Compound  System  Theory  Remark  Mo 3d5/2 binding energy (referenced to the Fermi level, calibrated to one measured line) [eV]  XPS chemical shift of Mo 3d5/2 from the substrate component [eV]
clean Mo(110) surface  surface Mo atom (bonded to 10 Mo, and to O of the adsorbate; 0.1 Å above the adsorbate-free surface's top heavy atom; one of 2 alike) beside intact adsorbed BuPO3H2, coverage 0.65 per nm²  PBEsol ΔSCF on r2SCAN+rVV10 geometries  its lab check passed, but had no case like this  227.77  -0.12